Computed values

Compound	Space group	Theory	Formation energy from the elements [eV/atom]
Au<sub>2</sub>RhSr<sub>8</sub>	C2/m	r2SCAN	-0.39